Compound  Space group  Method  V/N [Å^3/atom]
orthorhombic Au2Ag7InSn2  Amm2  PBE  20.1
MgZnCd2O4  Pm  PBEsol  13.9